DFT results

When the Fe3GeZr2(11-20) surface [No. 194] is calculated with r²SCAN, the work function is 4.03 eV. We ran r2SCAN+U+rVV10 on CuC2S2O6F6 [P-1] and found that its energy of formation is -1.48 eV/atom.